Simulation summary

Rb2CePmS4 (P2/m); r2SCAN+rVV10; distance to the next valence band of its spin 1.97 eV; distance to the valence top of the other spin 2.00 eV
AgCr2Te4 (Fd-3m); r2SCAN+rVV10; permittivity at 633 nm (ε1) 6.8; permittivity at 633 nm (ε2) 7.9
orthorhombic Na3SbO(PO4)2 (P212121); r2SCAN meta-GGA; electrons per atom (filled shells, O 2p) 5.1; band centre from the valence band top (filled shells, O 2p) -2.54 eV
tetragonal Zr2CoIr3Si4 (P-4m2); r2SCAN meta-GGA (remark: metallic, and in good metals electrons carry most of the heat); bulk over shear modulus 3.37; longitudinal sound speed 5.41 km/s; transverse sound speed 2.49 km/s; mean sound speed 2.81 km/s; Debye temperature 337 K; minimum lattice thermal conductivity 0.94 W/(m K)